1. (0001) face of ruthenium with atomic oxygen adsorbed in one of every four hcp hollows (2×2 periodicity), reaction Hf(NMe2)4 → C8H23HfN4* + H* (by C-H scission, on the surface's metal atoms; Hf(NMe2)4 = tetrakis(dimethylamido)hafnium), lateral cell area: 1.01 nm²: RPBE//r2SCAN+rVV10 (remark: r2SCAN+rVV10 missed its lab check on barriers; crowded by its periodic images) activation barrier from the adsorbed state 0.82 eV, ΔE‡ relative to the separated reactants 1.61 eV
2. zinc-blende AlAs (space group F-43m), interstitial O, charge -2, no free-carrier scattering, 1e20 defects/cm³: PBEsol (partly with r2SCAN force constants) + T-matrix and Boltzmann transport (remark: the same calculation in r2SCAN missed its lab check on dopants that give free carriers; the defect's scattering is probably a little low) κph at T = 200 K 39.6 W/mK, κph at T = 400 K 23.2 W/mK, κph at T = 600 K 16.7 W/mK
3. glassy ZrO2, one Ne atom, transition-state structure in the ring of 4 Zr and 4 O forming one cell's limiting constriction, whose centre lies 1.53 Å from the nearest atom of the undistorted network, shortest contact 2.11 Å from guest Ne to host O: r2SCAN+rVV10 (remark: a learned potential made the glass) net charge on the Ne atom by Bader partitioning -0.06 e, maximum host-atom displacement 0.60 Å, ΔE_strain of the amorphous host 1.38 eV
4. alpha-aluminum oxide, Rh(Al), charge state 0, orientational average: HSE06 (partly with r2SCAN force constants) + T-matrix and Boltzmann transport (remark: the same calculation in r2SCAN missed its lab check) defect concentration at which κ_latt(300 K) is 10% below its defect-free value 4.3e+19 per cm³, defect concentration at which κ_latt(300 K) is 50% below its defect-free value 7.1e+20 per cm³
5. amorphous InGaZnO_x (In/Ga/Zn molar ratio 4/1/1), O atom (bonded to 3 In at 2.11 to 2.21 Å), sample 1, generated by quenching, no defect introduced: LAK on r2SCAN geometries (remark: such values missed their lab check; a learned potential made the glass) ¹⁷O quadrupole coupling constant (C_Q) 4.15 MHz
6. the aqueous conversion of [NbO(C2H3O2)(OH)2(H2O)] (octahedral, singlet, ligand bound by 2 carboxyl O) to [NbO(C2H3O2)(OH)2(H2O)2] (octahedral, singlet, ligand bound by 1 carboxyl O), balanced by liquid water; ligand, in any protonation state: acetate: ωB97M-V/SMD//B3LYP-D4 with 12 explicit outer waters and a learned potential's vibrations (remark: not checked against measurements; unsure by about 10 kJ/mol) standard Gibbs energy change at 25 °C 2.0 kJ mol⁻¹
7. adsorbed PH2 on Si-terminated Mo5Si3(110): optB88-vdW//rev-vdW-DF2 (remark: the same calculation in rev-vdW-DF2 missed its lab check) E_f (vs. PH3(g), H2(g)) -1.79 eV
8. gaseous MoO2Me, name: methyldioxomolybdenum: binary-encounter-Bethe (BEB) theory on Hartree-Fock orbitals with an ωB97M-V threshold (remark: not checked against measurements; Hartree-Fock's electronic state may differ from DFT's) ⟨σ_ion v⟩ for Maxwellian electrons at kT_e = 2 eV 1.6e-16 m³/s, ⟨σ_ion v⟩ for Maxwellian electrons at kT_e = 3 eV 1.4e-15 m³/s, ⟨σ_ion v⟩ for Maxwellian electrons at kT_e = 5 eV 9.9e-15 m³/s, ⟨σ_ion v⟩ for Maxwellian electrons at kT_e = 10 eV 5.7e-14 m³/s